Computed values

Calculations on Hf5W4 [I4/mmm] with DFT (PBEsol) yield a calculated energy band gap of 0.00 eV.
With r2SCAN meta-GGA, we obtain for Cu3AsSe3 [R3c] a calculated energy band gap of 0.50 eV.
Calculations on Ba2Cd4InSi3 [P-4m2] with HISS yield a calculated energy band gap of 0.00 eV.
With DFT (PBEsol), we obtain for LiCoN [Pmn21] a calculated energy band gap of 0.00 eV.
Calculations on Sc2Pt8P [P4/mmm] (at p = 1.5 GPa) with DFT (PBEsol) yield a calculated energy band gap of 0.00 eV.
With HSE06 hybrid DFT, we obtain for Co3AgAu2Sb6 [R-3] a calculated energy band gap of 0.00 eV.
With MN12-SX, we obtain for CaCdOS [P63mc] (+1% uniaxial strain along [0001]) a calculated energy band gap of 2.65 eV.
With HSE06 hybrid DFT, we obtain for Sr2CuF6 [Cmce] (-0.5% uniaxial strain along [100]) a calculated energy band gap of 5.51 eV.
Calculations on Ba4Rh2AuZn [P-6m2] with HSE06 hybrid DFT yield a calculated energy band gap of 0.00 eV.
With HSE06 hybrid DFT, we obtain for BeCu2I4 [I-42m] a calculated energy band gap of 3.64 eV.
With r²SCAN+D3(BJ), we obtain for HfZr2S5Te [P1] (+2% biaxial strain in (001), no Poisson relaxation) a calculated energy band gap of 1.10 eV.
Calculations on CrIr7 [Fm-3m] ((111) in-plane biaxial strain of -1.5%) with HSE06 hybrid DFT yield a calculated energy band gap of 0.00 eV.
With r²SCAN+D3(BJ), we obtain for C6H6N2O4S [Cc] (strained +2.25% in shear between [001] and [010]) a calculated energy band gap of 2.92 eV.
With DFT-LDA, we obtain for ordered Pb2ZnSe1.5Te1.5 [C2/m] (at p = 4.5 GPa) a calculated energy band gap of 0.00 eV.
Calculations on ordered W0.5Mo0.5O3 [R3m] (-1.5% biaxial strain in (0001), no Poisson relaxation) with r²SCAN0 yield a calculated energy band gap of 4.21 eV.
Calculations on Ba4SnBr10 [I4/m] with M06-SX yield a calculated energy band gap of 4.73 eV.